TaNb2Al9 [Immm, No. 71]; vdW-DF-cx; density of states within about 0.4 eV of the Fermi level 0.177 states/eV per atom
Al6Se5S [Cm, No. 8], neutral vacancy on the Al sublattice (VAl) (site 6 of 6), 36-atom cell, from the pure elements; PBE+D3(BJ); defect formation energy 2.39 eV
ordered MoTe1.5S0.5 [Cm, No. 8], 2D sheet, 2 layers; r2SCAN+rVV10; calculated smallest direct gap 0.811 eV
In3Ga3AsSb5 [Cm, No. 8]; PET-OMat-S (machine-learned potential); shear modulus (Hill average) 22.55 GPa; Young's modulus (Hill average) 57.22 GPa; highest zone-centre vibration of the computed cell 208.8 cm⁻¹; energy of mixing from Ga6AsSb5 and In6AsSb5 in the Cm structure 9.591 meV/atom; Poisson's ratio (Hill average) 0.269; Vickers hardness (empirical estimate) 3.405 GPa
MnFeGe4 [I422, No. 97]; PBEsol; density of states within about 0.2 eV of the Fermi level 0.543 states/eV per atom; spin polarisation near the Fermi level -23.63 %; largest spin moment on one atom 1.361 μB
ScSb3Se2Te4 [Pm, No. 6], 2D sheet, 2 layers; PET-MAD-S 1.6+D3(BJ) (machine-learned potential); cleavage energy 0.36 J/m2
NaGaTe2 [I-42d]; LDA; volume 32.2 Å³/atom
HfNbN2 [P-3m1], (11-20) surface, 6.0 Å film; r2SCAN; work function 4.07 eV